Calculated properties

a (10-17)-oriented Co<sub>4</sub>Fe<sub>5</sub>Si surface (R-3m, No. 166) was studied in DFT-r2SCAN, where its specific surface energy equals 2.67 J/m2.
a (100)-oriented Ge<sub>2</sub>P<sub>4</sub>Si surface (I-42m, No. 121) was studied in DFT-r2SCAN, where its specific surface energy equals 0.73 J/m2.
a (11-20)-oriented BeS<sub>2</sub>Zn surface (R3m, No. 160) was studied in DFT-r2SCAN, where its specific surface energy equals 0.50 J/m2.
The (211) surface of BeIn2O4 (Pnma) was studied in DFT-r2SCAN, where its specific surface energy equals 1.54 J/m2.
a (20-21)-oriented NbNi<sub>6</sub>Zr surface (P-6m2, No. 187) (NSP calculation) was studied in DFT-r2SCAN, where its specific surface energy equals 2.41 J/m2.
a (100)-oriented BeGa<sub>2</sub>O<sub>4</sub> surface (Pnma, No. 62) was studied in DFT-r2SCAN, where its specific surface energy equals 1.64 J/m2.
Within DFT-r2SCAN, the (01-13) surface of Sr2CdS3 (P-3m1) is found to have a specific surface energy of 0.47 J/m2.
The (310) face of ringwoodite (Mg<sub>2</sub>O<sub>4</sub>Si) was studied in DFT-r2SCAN, where its specific surface energy equals 1.84 J/m2.
Within DFT-r2SCAN, a (112)-oriented Sr<sub>3</sub>Te<sub>4</sub>Zn surface (P-42<sub>1</sub>c, No. 114) is found to have a specific surface energy of 0.37 J/m2.
Within DFT-r2SCAN, a (120)-oriented Hf<sub>3</sub>O<sub>8</sub>Sn surface (Pmmm, No. 47) is found to have a specific surface energy of 1.49 J/m2.
a (213)-oriented AsCu<sub>3</sub>O<sub>4</sub> surface (I-42m, No. 121) was studied in r²SCAN+rVV10 (remark: perhaps lowered by a distortion), where its specific surface energy equals 0.28 J/m2.
Within r²SCAN+U+rVV10, a (001)-oriented CoNaNi<sub>2</sub>O<sub>6</sub> surface (Cm, No. 8) (NSP calculation) is found to have a specific surface energy of 0.58 J/m2.
a (010)-oriented MoNa<sub>2</sub>O<sub>4</sub> surface (Fddd, No. 70) was studied in DFT-r2SCAN, where its specific surface energy equals 0.16 J/m2.
Within DFT-r2SCAN, a (11-20)-oriented PtTa<sub>4</sub>Zn<sub>2</sub> surface (P6/mmm, No. 191) is found to have a specific surface energy of 2.46 J/m2.
Within DFT-r2SCAN, the (110) surface of GeAs (I4mm) is found to have a specific surface energy of 0.45 J/m2.
The (021) surface of ZnPSe2S (C2/m) was studied in DFT-r2SCAN (remark: perhaps lowered by a distortion), where its specific surface energy equals 0.14 J/m2.
The (0001) surface of Lu2CuGa3 (P3m1) was studied in DFT-r2SCAN, where its specific surface energy equals 1.42 J/m2.
a (111)-oriented CaO<sub>4</sub>Re surface (Cmcm, No. 63) was studied in DFT-r2SCAN, where its specific surface energy equals 0.91 J/m2.
Within r²SCAN+rVV10, a (101)-oriented CoHfP surface (Pnma, No. 62) (NSP calculation) is found to have a specific surface energy of 2.56 J/m2.
a (130)-oriented FeNiSn surface (Cmcm, No. 63) was studied in DFT-r2SCAN, where its specific surface energy equals 1.28 J/m2.
a (211)-oriented GaSi<sub>23</sub> surface (Pm-3n, No. 223) was studied in DFT-r2SCAN, where its specific surface energy equals 1.04 J/m2.
a (010)-oriented CuH<sub>2</sub>O<sub>8</sub>S<sub>2</sub> surface (P2<sub>1</sub>/c, No. 14) was studied in r²SCAN+U+rVV10, where its specific surface energy equals 0.38 J/m2.
The (100) surface of La3Pd4Zn7 (C2/m) was studied in DFT-r2SCAN, where its specific surface energy equals 1.10 J/m2.
The (111) surface of RbAuCl4 (C2/c) was studied in r²SCAN+rVV10, where its specific surface energy equals 0.16 J/m2.